DFT results

At the r2SCAN level, In3Sb5O12 (I-43m) shows a hull distance of 6 meV/atom, a cohesion energy of 4.27 eV atom⁻¹, a ρ of 6.42 g/cm^3 and a formation enthalpy with spin-orbit coupling of -1.556 eV atom⁻¹. According to r2SCAN, Rh₃Y₂Sb (P6₃/mmc, No. 194) has a mean Bader charge on yttrium atoms of 1.63 e, a mean Bader charge on rhodium atoms of -1.03 e and a mean Bader charge on antimony atoms of -0.15 e. At the r2SCAN level, FeMnSi (P-62m, No. 189) shows a real part of the dielectric function at 633 nm of 2.9 and an ε″(633 nm) of 27. At the r²SCAN+rVV10 level, DyH2I (R-3m) shows an electron effective mass of 1.20 m_0. According to HSE06, RuRb₂Te₃O₁₂ (R-3m, No. 166) has a calculated smallest direct gap of 2.27 eV. At the r²SCAN+U level, Mn₃Mg₂O₈ (P6₃mc, No. 186) shows a VBM offset between the two spin channels of 0.35 eV and a width of the fully spin-polarized energy window above the CBM of 0.63 eV. At the r2SCAN level, CaBa₂F₈ (C2/m, No. 12) shows a nearest-neighbour spacing d(F–F) of 2.20 Å, a closest Ca–F contact distance of 2.27 Å and a closest Ba–F contact distance of 2.63 Å. According to r2SCAN, BiPd₂ (Cmc2₁, No. 36) has a mean Bader charge on palladium atoms of -0.26 e and a mean Bader charge on bismuth atoms of 0.51 e. According to r2SCAN, IrCaGeSi₂ (I4mm, No. 107) (remark: metallic, and in good metals electrons carry most of the heat) has a K/G of 2.80, a v_l of 4.97 km s⁻¹, a v_t of 2.44 km s⁻¹, a mean sound velocity v_m of 2.74 km s⁻¹, a Θ_D of 312 K and a minimum lattice thermal conductivity κ_min of 0.80 W/mK. At the r2SCAN level, TaMnGaC (P63mc) shows a number of electrons in occupied 5d states per Ta atom of 4.0, a mean energy of the filled tantalum 5d states measured from the Fermi level of -3.71 eV, a number of electrons in occupied 3d states per Mn atom of 5.5, a mean energy of the filled manganese 3d states measured from the Fermi level of -3.09 eV, a number of electrons in occupied 4s states per Ga atom of 1.2 and a mean energy of the filled gallium 4s states measured from the Fermi level of -6.75 eV. According to r2SCAN, Rh₂Y₃Ge₇ (Cmmm, No. 65) has a real part of the dielectric function at 633 nm of -0.50 and an ε″(633 nm) of 24. At the r²SCAN+rVV10 shifted to the HSE06 gap level, ThKCsBr₆ (P-31c, No. 163) shows a threshold energy for direct absorption of 1 per micrometer of 5.88 eV, a calculated excess of the optical onset over the energy gap of 0.12 eV, a threshold energy for direct absorption of 10 per micrometer of 5.92 eV, an absorption coefficient at 589 nm from direct transitions of 0.00 per μm and a maximum theoretical PV efficiency for a 0.5-micrometer-thick absorber (direct absorption only) of 0.0 %. At the r2SCAN level, Ag₈Pd₄Ca (I4/mmm, No. 139) shows an absolute value of the nuclear quadrupole coupling constant of palladium of 75.1 MHz and a highest-frequency Pd NQR line of 20.8 MHz. According to r2SCAN, Na2NiVS4 (P-1) has a hole eff. mass (3° from a) of 1.4 m_0 and a hole mass 4° off the (010) normal of 1.9 m_0. At the r²SCAN+rVV10 level, InScSr₂Te₅ (Cmc2₁, No. 36) shows a Te 5s-band center vs. VBM (occupied states) of -10.46 eV, a number of electrons in occupied 5p states per Te atom of 4.9 and a Te 5p-band center vs. VBM (occupied states) of -1.98 eV. At the r²SCAN+rVV10 level, BiLa₃S₂ (P-3m1, No. 164) shows a free-carrier plasma frequency of 2.87 eV, an rms electron group velocity at E_F of 4.54 ×10⁵ m/s, a ρ_0 × λ of 29.1 ×10⁻¹⁶ Ω m², a minimum plasma frequency of 2.19 eV, a maximum plasma energy ħω_p of 3.16 eV and a figure of merit ρλ along the optimal transport axis of 23.9 ×10⁻¹⁶ Ω m². At the r²SCAN+U level, NpMoO4(OH)2 (P-1) shows a closest O–H contact distance of 0.97 Å, a closest Mo–O contact distance of 1.83 Å and a closest Np–O contact distance of 1.93 Å. According to r²SCAN+rVV10, TeSe₃O (P1, No. 1) has a modulus of elasticity in shear of 10.9 GPa, a Young's modulus of elasticity of 26.2 GPa, a Poisson's coefficient ν of 0.21, a ρ of 4.94 g/cm^3, a bulk modulus under hydrostatic loading of 14.3 GPa and a universal elastic anisotropy (A_U) of 1.2. At the HSE06 level, PuPtZnO₆ (P-31c, No. 163) shows a calculated smallest direct gap of 2.26 eV. At the r2SCAN level, AuMn₂Ti₃ (P4/mmm, No. 123) shows a wavelength at the reflectance minimum of 510 nm and a reflectance R(λ_dip) of 43 %. According to r²SCAN+U shifted to the HSE06 gap, Mn4CrF10 (R-3m) has a threshold energy for direct absorption of 1 per micrometer of 4.82 eV, a calculated excess of the optical onset over the energy gap of 1.90 eV, a threshold energy for direct absorption of 10 per micrometer of 7.89 eV, an absorption coefficient at 589 nm from direct transitions of 0.00 per μm and a maximum theoretical PV efficiency for a 0.5-micrometer-thick absorber (direct absorption only) of 0.2 %. According to r2SCAN, Zn₂Rb₂TeO₆ (C2/m, No. 12) has a splitting of the top two valence bands of 0.21 eV. At the r²SCAN+rVV10 level, AgCaSbTe₃ (P2₁/m, No. 11) shows a m*_h,b of 0.34 m_0, an a-axis hole effective mass of 2.7 m_0 and a hole effective mass m_h* normal to the (001) plane of 12 m_0. At the r²SCAN+U level, PuFePb₂O₈ (Cmmm, No. 65) shows a magnitude of the Fe spin magnetic moment with spin-orbit coupling of 4.02 μ_B and a magnitude of the Pu spin magnetic moment with spin-orbit coupling of 2.58 μ_B. At the r2SCAN level, Ga₅AuCa₆ (Cmmm, No. 65) shows a number of electrons in occupied 5d states per Au atom of 9.8, a mean energy of the filled gold 5d states measured from the Fermi level of -4.53 eV, a number of electrons in occupied 4s states per Ga atom of 1.6, a mean energy of the filled gallium 4s states measured from the Fermi level of -5.83 eV, a number of electrons in occupied 4p states per Ga atom of 2.7 and a mean energy of the filled gallium 4p states measured from the Fermi level of -1.47 eV. At the r²SCAN shifted to the HSE06 gap+SOC level, Tl₃CsCl₄ (Cmmm, No. 65) shows a threshold energy for direct absorption of 1 per micrometer of 3.35 eV, a calculated excess of the optical onset over the energy gap of 0.04 eV, a threshold energy for direct absorption of 10 per micrometer of 4.12 eV, an absorption coefficient at 589 nm from direct transitions of 0.00 per μm and a maximum theoretical PV efficiency for a 0.5-micrometer-thick absorber (direct absorption only) of 1.9 %. According to r2SCAN, RhNa₂KF₆ (P2₁/c, No. 14) has an electron effective mass for density of states calculations of 42 m_0, an effective density of states for electrons at T = 300 K of 6.9e+21 cm^-3, an energy separation to the next conduction band of 0.00 eV, an effective mass of holes of 37 m_0, an effective hole mass for density of states calculations of 30 m_0 and a VB effective density of states at 300 K of 4.1e+21 cm^-3. At the r2SCAN level, double perovskite CaBa₂TeO₆ shows a K/G of 1.65, a v_l of 5.95 km s⁻¹, a v_t of 3.45 km s⁻¹, a mean sound velocity v_m of 3.83 km s⁻¹, a Θ_D of 463 K and a minimum lattice thermal conductivity κ_min of 1.2 W/mK. At the r2SCAN level, LuAcS3 (Cmcm) shows an electron effective mass of 0.49 m_0. According to r2SCAN, Pd3Au4Zn (C2/m) has an absorption cross section per particle volume (C_abs/V) for a small sphere immersed in water, 400 to 700 nm of 21 μm²/μm³ and an absorption cross section per particle volume (C_abs/V) for a small sphere immersed in water, 700 to 1350 nm of 4.0 μm²/μm³. At the r²SCAN+U level, UCrF₆ (C2/m, No. 12) shows a magnetization of 0.47 T. According to r2SCAN, LaPt3In3 (P63/m) has a real part of the dielectric function at 633 nm of -4.4 and an ε″(633 nm) of 15.